## dirhodium trioxide (R-3c), ε_biax = +0.75% in the (10-10) plane
MACE-MPA-0+D3(BJ) (machine-learned potential) results
energy relative to the unstrained cell: 1.094 meV/atom
mean in-plane stress, positive in tension: 2.179 GPa

## Ga2AlAs3 (Imm2), ε_biax = +2% in the (001) plane
GGA-PBEsol results
electron effective mass: 0.05 electron masses

## AlB7P8 (Pmm2)
r2SCAN+D4 results
hole mass (harmonic mean over directions): 0.439 m_e

## B4N3P (Pmm2)
PET-MAD-S 1.6 (machine-learned potential) results
lowest optical phonon at the zone centre (negative if imaginary): 356.5 cm⁻¹